Calculated properties

Compound  Symmetry  Method  Result
La6Zn5Sn  Cmmm  DFT-r2SCAN  average Bader volume per La atom 25.8 Å3; average Bader volume per Zn atom 27.4 Å3; average Bader volume per Sn atom 37.5 Å3
Mg2HfRh3  P4/mmm  DFT-r2SCAN  average Bader volume per Mg atom 5.3 Å3; average Bader volume per Hf atom 12.4 Å3; average Bader volume per Rh atom 23.6 Å3
Li11Co2O8  Pmm2  r2SCAN+U  average Bader volume per Li atom 3.0 Å3; average Bader volume per Co atom 11.0 Å3; average Bader volume per O atom 17.4 Å3
RhZn3  P6_3/mmc  DFT-r2SCAN  average Bader volume per Rh atom 17.4 Å3; average Bader volume per Zn atom 12.1 Å3
Ca3Cu8Zn  R3m  DFT-r2SCAN  average Bader volume per Ca atom 13.0 Å3; average Bader volume per Cu atom 16.7 Å3; average Bader volume per Zn atom 17.7 Å3
ScPd6Zn5  Cmmm  DFT-r2SCAN  average Bader volume per Sc atom 9.7 Å3; average Bader volume per Pd atom 17.5 Å3; average Bader volume per Zn atom 11.8 Å3
CrNiSi  P-62m  DFT-r2SCAN  average Bader volume per Cr atom 10.6 Å3; average Bader volume per Ni atom 12.5 Å3; average Bader volume per Si atom 13.6 Å3
La11Ni4Ag9  Cmmm  DFT-r2SCAN  average Bader volume per La atom 24.0 Å3; average Bader volume per Ni atom 19.9 Å3; average Bader volume per Ag atom 28.4 Å3
V12CoSn3  Pmmm  DFT-r2SCAN  average Bader volume per V atom 12.6 Å3; average Bader volume per Co atom 16.4 Å3; average Bader volume per Sn atom 22.1 Å3
CsLaGeSe4  P2_1  r2SCAN+rVV10  average Bader volume per Cs atom 39.1 Å3; average Bader volume per La atom 22.2 Å3; average Bader volume per Ge atom 14.7 Å3; average Bader volume per Se atom 36.8 Å3
CaMgCdF6  P4_2nm  DFT-r2SCAN  average Bader volume per Ca atom 11.8 Å3; average Bader volume per Mg atom 4.6 Å3; average Bader volume per Cd atom 14.6 Å3; average Bader volume per F atom 15.6 Å3
K3NaTh2Te6  C2/m  r2SCAN+rVV10  average Bader volume per K atom 22.7 Å3; average Bader volume per Na atom 10.5 Å3; average Bader volume per Th atom 24.5 Å3; average Bader volume per Te atom 53.3 Å3
Mg3CdO4  Cmmm  DFT-r2SCAN  average Bader volume per Mg atom 4.7 Å3; average Bader volume per Cd atom 12.8 Å3; average Bader volume per O atom 14.0 Å3
CdZrBr6  P-31c  r2SCAN+rVV10  average Bader volume per Cd atom 16.7 Å3; average Bader volume per Zr atom 12.7 Å3; average Bader volume per Br atom 36.2 Å3
Pt7Sn  Fm-3m  DFT-r2SCAN  average Bader volume per Pt atom 16.2 Å3; average Bader volume per Sn atom 13.1 Å3
CsRuS2  C2/m  r2SCAN+rVV10  average Bader volume per Cs atom 35.1 Å3; average Bader volume per Ru atom 17.1 Å3; average Bader volume per S atom 28.5 Å3